Simulation summary

Q: What does LDA give for CoNiO2 (P2/m) (-2.4% biaxial strain in the (001) plane) (remark: doubtful)?
A: The density of states within about 0.4 eV of the Fermi energy is 0.975 states/eV per atom.

Task: estimate the r2SCAN+D3(BJ) result for CuAu-ordered Al0.5Ga0.5N (-1% (001) biaxial strain).
Answer: calculated VBM–CBM gap 3.48 eV

Q: What does revTPSS give for BiMgRb (P4/nmm)?
A: The enthalpy of formation is -0.48 eV atom⁻¹.

Task: estimate the GGA-PBE result for Al2B2N3Sb (Amm2) (pressure: 16 GPa).
Answer: density of states within about 0.2 eV of the Fermi energy 0.166 states/eV per atom

Q: What does r2SCAN+rVV10 give for B2 CoAl (Pm-3m) (on the lattice of CoFe)?
A: The net magnetic moment μ is 0.05 μB/atom.

Task: estimate the GGA-PBE result for ordered SnS0.5Se0.5 (R-3m) (in the Pb2SSe lattice) (remark: without LO-TO splitting).
Answer: maximum zone-center phonon frequency (no LO-TO splitting) 159 cm-1

Q: What does GGA-PBE give for ClHfN (R-3m)?
A: The calculated VBM–CBM gap is 2.21 eV.
In experiments on ClHfN (R-3m), the band gap is 3.5 eV (β, indirect, approximate).

Q: What does GGA-PBEsol give for Hf2Nb3 (Fmmm)?
A: The density of states within about 0.2 eV of the Fermi energy is 1.590 states/eV per atom.

Q: What does r²SCAN give for Zr3MoC4 (C2/m) (+1.5% uniaxial strain along [001])?
A: The V/N is 12.4 Å³ per atom.

Q: What does r²SCAN give for hexagonal Na3Sb (P63/mmc)?
A: The CBM effective mass is 0.12 mₑ.

Task: estimate the r²SCAN result for cotunnite (Cl2Pb) (+2.25% (010) biaxial strain) (remark: doubtful).
Answer: harmonic mean of the directional hole effective masses 2.581 mₑ

Q: What does HSE06@PBE give for MgO2Sn (P4mm)?
A: The calculated VBM–CBM gap is 2.24 eV.